First-principles data

Crystal, Symmetry, System, Functional, Remark, Result
"CH2F2 adsorption complex on OH-covered amorphous HfO2, with 6.7 OH groups/nm²", -, "molecular adsorption, coverage 0.84 nm⁻²", r2SCAN+rVV10, "not checked against measurements; one small patch, and a learned potential made the glass", "adsorption energy, negative when adsorption is favourable -0.68 eV"
SiH2Cl2* → SiH2Cl* + Cl* on Rh(211), -, -, rev-vdW-DF2, this method missed its lab check; it probably has a faster way to split; the saddle is mainly another motion than the bond's breaking; further bonds break past the saddle, activation energy from the adsorbed reactant 0.04 eV; apparent activation energy relative to the gas-phase reactant -0.84 eV
diamond cubic Si, Fd-3m, "nickel at a substitutional site, zero net charge", r2SCAN + T-matrix and Boltzmann transport, "this method missed its lab check; the change in the bonds probably reaches beyond the atoms calculated; rough, as its electronic state depends on the k-points; rough, as an atom is too loosely held to be harmonic", "phononic thermal conductivity at room temperature with 1 × 10¹⁷ defects per cubic centimeter 158 W/(m K); phonon heat conductivity for 1 × 10¹⁸ defects per cubic centimetre at room temperature 140 W/(m K); κph (T = 300 K, n_def = 1 × 10¹⁹ cm⁻³) 97.1 W/(m K); lattice thermal conductivity (LTC) with 1 × 10^20 defects/cm^3 at room temperature 37.6 W/(m K)"
clean Ru(0001) surface, -, "reaction MoCl5 → MoCl4* + Cl* at a full inhibitor layer of butanethiol (bound by BuSH → C4H9S* + ½ H2; 5.7 per nm²), in-plane cell area 1.57 nm²", r2SCAN+rVV10, "the inhibitors move aside, over an unknown barrier", partial charge of the reacting Ru atom at the transition state from Bader analysis 0.16 e; partial charge of the reacting Mo atom at the transition state from Bader analysis 1.49 e; partial charge of the reacting Cl atom at the transition state from Bader analysis -0.48 e
underdense amorphous InGaZnO4 of density 5.24 g/cm³, -, "Zn atom (bonded to 4 O; 2.70 Å from the defect) (the higher in shift of 2 such) at interstitial H (charge +1; as a hydroxyl; nearest metals Zn at 2.7 Å, Zn at 2.7 Å, Zn at 2.7 Å, Zn at 3.5 Å and In at 3.8 Å)", DFT-r2SCAN, "not checked against measurements; a learned potential made the glass; without the cell's charged background, about 0.2 eV higher per unit of positive charge; with the core hole its sign may differ", initial-state Zn 1s core-level shift (CLS) from the mean Zn binding energy in the defect-free film 0.61 eV; initial-state chemical shift of the Zn 1s XPS binding energy from the same atom's defect-free value 0.35 eV
surface reaction C2H5* + O* ⟶ C2H4* + OH* on the Mo(111) slab, -, -, optB88-vdW//rev-vdW-DF2, not checked against measurements, "reaction energy E_rxn, non-interacting separate adsorbates 0.27 eV"
palladium at the coincidence interface of copper (111) with silicon-terminated 3C-SiC(111), -, "one solute per 0.72 nm² of interface, lattice-matched at 13:9 surface cells with a 13.9° twist, mismatch strain of -1.4% and -1.4% taken up by SiC", DFT-r2SCAN, "not checked against measurements; an idealized interface, with no sites tried inside the SiC", energy change on moving the solute from a substitutional site in bulk Cu to the most stable segregation site -0.26 eV
gaseous MoCl(PMe3)2⁻, -, "triplet, anion of: chlorobis(trimethylphosphine)molybdenum", ωB97X-D3(BJ), -, lowest Hirshfeld spin population on one trimethylphosphine ligand 0.01; highest Hirshfeld spin population on one trimethylphosphine ligand 0.22
"TiCl4/C49-TiSi2(021) (Si-terminated, a < c < b)", -, -, detailed balance with unit sticking on r2SCAN+rVV10//rev-vdW-DF2, the same calculation in rev-vdW-DF2 missed its lab check on binding energies, log10 k_des (s⁻¹) at 200 °C 11.5; log10 k_des (s⁻¹) at 300 °C 12.1; log10 k_des (s⁻¹) at 400 °C 12.5
the aqueous cleavage of the Y-O bond of YCl2(H2O)-OY(OH)2(H2O) (a cluster model of Y2O3) by F⁻, -, "3 further explicit waters, etchant at 1 mol/L, an alternative to the lowest path found, a path on which the metal first binds the new group", LC-ωPBE-D3(BJ)/SMD//B3LYP-D4, "this method missed its lab check; the metal has fewer neighbors than in many solids, so may react far more easily than its film; the metal may hold too few waters; ωB97M-V's barriers on metals are below measured ones; forms with a further bridge, which can be much lower, were left out", activation free energy at 25 °C (largest rise from the reactants or any earlier minimum) 47.9 kJ mol⁻¹
amorphous SiO2 with 4.1 OH groups/nm², -, "Hf atom (in C11H24HfN3; bonded to 3 N and 5 C, and to O of the surface) of reacted HfCp(NMe2)3 (turned into C11H24HfN3 (with H from the slab, on O)), adsorbate coverage of 0.69 per nm²", HSE06 ΔSCF on r2SCAN+rVV10 geometries, "its lab check passed, but had no case like this; one small patch, and a learned potential made the glass; the surface is metastable, as it has a lower form; its calibration, in a metal, may not carry over; other products may be lower; less sure for a transition metal in a compound", "Hf 4f7/2 BE (vs. E_vac of the adsorbate-free surface, one-point calibration to experiment) 21.15 eV"
surface decomposition of SiH2Br2* to SiHBr2* + H* on the Si termination of tetragonal-phase WSi2(112), -, -, optB88-vdW//rev-vdW-DF2, the same calculation in rev-vdW-DF2 missed its lab check, activation energy from the adsorbed reactant 0.62 eV; apparent activation energy relative to the gas-phase reactant 0.08 eV
N-terminated rock-salt TiN(111) barrier layer of 15 atomic planes between bcc Mo(110) leads, -, "bottom → top, 10:9:10 surface cells, ε_max = 0.9%, close-packed rows ∥", DFT-r2SCAN, an idealized interface, net charge per unit area of the bottom Mo from Bader analysis 9.8 e/nm²; net sheet charge density of the TiN (Bader partitioning) -19.6 e/nm²; net sheet charge density of the upper Mo (Bader partitioning) 9.8 e/nm²
Si–N bond cleavage by aqueous H2PO4⁻ in the silicon nitride cluster model Si(NH2)3-NH2, -, "plus 3 explicit H2O, etchant conc. 1 M, proceeding associatively", LC-ωPBE-D3(BJ)/SMD//B3LYP-D4, this method missed its lab check, "free energy of the pre-reaction complex with respect to the isolated reactants at 25 °C 4.6 kJ mol⁻¹; Gibbs free energy change at 25 °C from the separated reactants to transition state 1 (Si-O bond-forming step) 25.8 kJ mol⁻¹; Gibbs energy change from the separated reactants to the first intermediate (adduct) at 25 °C -26.3 kJ mol⁻¹; free energy of intermediate 2 (an adduct) with respect to the isolated reactants at 25 °C -25.6 kJ mol⁻¹; ΔG_TS2 relative to the free reactants (Si-N breaking, T = 25 °C) -13.2 kJ mol⁻¹; Gibbs free energy change from the separated reactants to the product complex at 25 °C -95.1 kJ mol⁻¹"
a-Si3N4 slab terminated by NH2 (4.3 nm⁻²) and NH (4.3 nm⁻²), -, "H2O adsorbed on a full inhibitor layer of acetic acid (bound by AcOH + NH2* → C2H3O2* + NH3; 4.3 per nm²), in-plane cell area 1.16 nm²", r2SCAN+rVV10, this method missed its lab check on layers' densities and losses; one patch of a glass that a learned potential made; the slab has a lower form, "molecular adsorption energy, E(surface + molecule) − E(surface) − E(molecule) -0.64 eV"
wurtzite AlN, -, "antisite aluminum on the nitrogen sublattice, minimum-energy configuration at every charge state", DD-r2SCAN, not checked against measurements, "lowest eigenvalue of the elastic dipole tensor in charge state 0 (positive for lattice expansion) 25.0 eV; intermediate principal elastic dipole component, charge 0 (sign convention: positive = expansive) 25.0 eV; largest principal value of the elastic dipole tensor in charge state 0 (positive for lattice expansion) 31.6 eV"
one He atom on free-standing monolayer h-BN with a triangular nine-atom hole (six B and three N) whose 9 rim atoms each carry one H, -, in its physisorption well, r2SCAN+rVV10, -, distance d from the membrane midplane 1.89 Å; distance to the defect center projected onto the sheet plane 1.55 Å; partial charge on He (Bader) 0.00 e; shortest distance between the guest He and the H atoms of the sheet 2.65 Å; maximum atomic displacement Δr_max within the membrane 0.01 Å; total spin magnetic moment 0.00 μB
polar o-Hf0.5Zr0.5O2 with 6.25% of the cations replaced by Ge, -, "uniform cation-plane-crossing switching path through Pbcm (oxygen crosses), (001) film, ε_biax = 0%, one quasirandom Hf15Zr15Ge2O64 cell", DFT (LDA), the same calculation in r2SCAN+rVV10 missed its lab check; real films switch at far lower fields, "intrinsic switching field from the maximum slope of the energy path, forward 17.7 MV/cm; homogeneous-switching coercive field from the path's steepest slope, backward 17.9 MV/cm"
reaction CH3* → CH2* + H* on Al-terminated RuAl(100) precovered with 7.4 CH3 per nm², -, slab cell with a surface area of 1.07 nm², harmonic transition-state theory on optB88-vdW//rev-vdW-DF2, "the same calculation in rev-vdW-DF2 missed its lab check on clean surfaces' barriers; the layer rearranges into a higher form than its reference, and a lower one may exist", log10 of the forward rate constant in s⁻¹ at 200 °C -2.4; log10 of the forward rate constant in s⁻¹ at 300 °C 0.3; log10 of the forward rate constant in s⁻¹ at 400 °C 2.2
aqueous-phase cathodic half-reaction [Fe(OH)2(H2O)4]⁺ + H⁺ + e⁻ → [Fe(OH)(H2O)5]⁺, -, -, ωB97M-V/C-PCM//B3LYP-D4 with no outer waters, the same calculation in ωB97M-V/SMD missed its lab check, standard reduction potential vs. SHE 1.10 V
zinc-blende Si0.5Ge0.5, F-43m, "interstitial manganese, chemically ordered alloy, total spin moment of 4 μ_B in the +1 charge state and 3 μ_B in the 0 charge state", DFT-HSE06, the spin is unsure; such values missed their lab check, "spectral width of the emission at T = 0 K (h⁺ capture, initial q = 0) 0.08 eV"
the aqueous cleavage of the Si-O bond of Si(OH)3-OSiF3 (a cluster model of SiO2) by water (helped by H3PO4), -, "3 further explicit waters, etchant at 1 mol/L, associative path", PBE0-D3(BJ)/SMD//B3LYP-D4, this method missed its lab check, activation free energy at 25 °C (largest rise from the reactants or any earlier minimum) 76.4 kJ mol⁻¹; log10 of the reaction rate per bond in 1/s from the Eyring equation at 25 °C with 1 M etchant -0.6
transition state for O diffusion into Ni/Si-terminated NiSi(111), -, "axes b < a < c, the most weakly bound atom of an adsorbed layer of 10.4 O atoms/nm² (8 per cell), with the others left on the surface, between its most stable site on the surface and that up to 2.15 Å deep", rev-vdW-DF2, "the layer reconstructs the surface, and other reconstructions may be lower; the saddle leads to a state with another adatom moved", "lower of the two O vibrational frequencies perpendicular to the path (host atoms fixed) 355 cm-1; O local vibrational mode (LVM) frequency, higher of two normal to the migration path, host frozen 656 cm-1"
Cu, Fm-3m, "Al-Mn pair (Al on Cu's site and Mn on Cu's site), cell with 108 lattice sites, actual separation 3.56 Å, nominal site separation 3.57 Å, 4 mutual host neighbours", DFT-r2SCAN, -, Al magnetic moment 0.00 μB; Mn magnetic moment 3.93 μB
N_O in amorphous In-Ga-Zn-O (In:Ga:Zn = 4:2:3), -, "O position with an original first shell of Ga at 1.85 Å, Zn at 1.87 Å and In at 2.14 Å, EC − EF = 0, w.r.t. ½N2 and ½O2", DD-PBE0, "a learned potential made the glass; not checked against measurements, and a related check on crystals missed; one site in one model", energy of formation for charge state +1 5.82 eV; energy of formation for charge state -1 3.68 eV
interfacial fluorine interstitial in coincidence-matched Al3Sc(111)/TiN(111) with the TiN slab terminated by N, -, "one solute per 0.87 nm² of interface, lattice-matched at 1:4 surface cells with a 0° twist, mismatch strain of -3.4% and -3.4% taken up by TiN", DFT-r2SCAN, "this method missed its lab check; an idealized interface, with no sites tried inside the TiN; the fracture surfaces are metastable; the conductor would break within itself first", "Rice-Wang change in cleavage work per impurity atom (negative when embrittling), impurity left on the Al3Sc side of the cleaved interface -1.39 eV; areal change in work of separation caused by the solute (negative if embrittling), solute on the Al3Sc fracture surface -0.26 J/m2"
a-InGaZnO (In:Ga:Zn = 2:1:1), -, "In atom (bonded to 5 O; to 6 O without the defect; 3.83 Å from the defect) at interstitial H (charge -1; as H on metal; nearest metals In at 1.7 Å, Zn at 2.3 Å, Ga at 3.0 Å, In at 3.4 Å and In at 3.4 Å)", LAK on r2SCAN geometries, "such values missed their lab check, which had only other elements; a learned potential made the glass; usually not the lowest form at this charge", C_Q (e²qQ/h) of ¹¹⁵In 138 MHz
"yttrium-doped tetragonal HfO2 (P42/nmc), 6.25% of cation sites, with O vacancies on 1.56% (compensating) plus 1.56% (uncompensated) of O sites", -, "σ = 0, single SQS configuration, Hf30Y2O62", DFT-PBEsol, "not checked against measurements; the tetragonal cell is distorted, and is tetragonal only on average; the atoms moved further after the cell was relaxed, which leaves some stress", smallest of the three pseudocubic lattice parameters 5.072 Å; intermediate pseudo-cubic cell parameter 5.086 Å; maximum pseudocubic lattice parameter 5.152 Å
amorphous ternary oxide containing indium and gallium in a mole ratio of 1 to 5, -, "Ga atom (bonded to 4 O and 1 H; to 5 O without the defect; 2.03 Å from the defect) at an O vacancy holding two H (charge +2; as one H on metal and a hydroxyl; the missing O was bonded to 1 In and 3 Ga; nearest metals Ga at 1.9 Å, Ga at 2.2 Å, Ga at 2.3 Å, In at 2.5 Å and Ga at 3.6 Å)", LAK on r2SCAN geometries, such values missed their lab check; a learned potential made the glass, ⁷¹Ga quadrupole coupling constant (C_Q) 18.9 MHz
CuAl2, I4/mcm, "substitutional tantalum impurity at the aluminum site, element-rich limits at μi = μi(pure element) or where a vacancy formation energy reaches zero, other compounds neglected", PBEsol on r2SCAN geometries, not checked against measurements, dissolution energy of Ta from bulk Ta (Cu-rich) 0.28 eV; dissolution energy of Ta from bulk Ta (Al-rich) 0.54 eV
wurtzite GaN, -, stress-free, DFT-HSE06, -, "ε⊥^S (static, E ⊥ c) 9.26; εzz (static, z ∥ c) at constant strain 10.28"
Pt, Fm-3m, "sheared along [11-2] on (111), cell otherwise free to relax", DFT-r2SCAN, "a lower, probably false magnetic state was set aside", small-strain shear modulus 45 GPa